DFT-LDA run on Ca2PtSi (space group #160), Al(Pt), on 1 of 7 sublattice sites (remark: doubtful: it includes the strain energy of another functional's geometry) finished: ΔE_sub = 1.68 eV
r2SCAN meta-GGA run on CMo2 (space group #58), (010) surface plane, film 13.0 angstroms in thickness finished: E_vac − E_F = 3.71 eV [measured: CMo2 (phase not stated): work function = 4.74 eV]
DFT-LDA run on AsLaORh (space group #129), (100) surface plane, film 8.2 angstroms in thickness finished: calculated band gap = 0.00 eV
DFT-LDA run on Au2Ga2Y (space group #139), neutral Y(Ga), 25 atoms per supercell finished: near-Fermi-level density of states (DOS, window half-width ≈ 0.4 eV) = 0.426 states/eV per atom
r2SCAN meta-GGA run on FeIn2Se4 (space group #82), Cu(Fe), on 1 of 5 sublattice sites finished: net magnetic moment of the simulation cell (spin only) = 17 Bohr magnetons, largest local spin magnetic moment μ_spin = 3.532 Bohr magnetons
DFT (PBEsol) run on Ba4Sr4Cu3AgSb4 (space group P-43m) finished: strong-absorption onset (α = 10 μm⁻¹) = 0.533 eV, spectral reflectance at 589 nm = 47.38 %, index of refraction at 589 nm = 3.540, Im(ñ) at 589 nm = 2.510, index of refraction at 193 nm = 0.813, Im(ñ) at 193 nm = 1.594
HSE06 hybrid DFT run on CsNaTe (space group #129), (100) surface plane, film 7.9 angstroms in thickness finished: surface energy γ = 0.28 J/m^2
DFT (PBEsol) run on B20 NiSi (space group #198) finished: near-Fermi-level density of states (DOS, window half-width ≈ 0.4 eV) = 0.358 states/eV per atom
rev-vdW-DF2 run on HfO3Pb (space group #148), (11-20) surface plane, film 11.3 angstroms in thickness finished: CBM depth below vacuum = 2.78 eV
r2SCAN meta-GGA run on CCdN2 (space group #166), Mo(Cd), on 1 of 8 sublattice sites finished: ΔE_sub = 1.66 eV
DFT-LDA run on Mg7In4Sn (space group P-3m1) finished: near-Fermi-level density of states (DOS, window half-width ≈ 0.4 eV) = 0.349 states/eV per atom
r2SCAN meta-GGA run on Pb5Se7Sn2 (space group #12), I(Se) (site 4 of 4), on 1 of 14 sublattice sites finished: calculated largest energy gap near the Fermi level = 0.376 eV, calculated energy gap between occupied and unoccupied states = 0.000 eV
HSE06 hybrid DFT run on antiperovskite BiNSr3, Si(N), on 1 of 7 sublattice sites (remark: doubtful: it includes the strain energy of another functional's geometry) finished: ΔE_sub = 3.35 eV
DFT (PBEsol) run on Mg2HfTiN4 (space group P2/m), Nb substituting for Hf, 1 in 4 finished: calculated largest energy gap near the Fermi level = 0.470 eV, calculated energy gap between occupied and unoccupied states = 0.000 eV
DFT-LDA run on Cd2Pb2Se5Sn (space group #166), (100) surface plane, film 10.7 angstroms in thickness (remark: doubtful: it includes the strain energy of another functional's geometry) finished: surface energy γ = 0.67 J/m^2
r2SCAN meta-GGA run on Fe5Hf6Ni (space group #71) finished: lowest q = 0 optical phonon frequency ν_opt (minus sign if imaginary) = 83.68 cm-1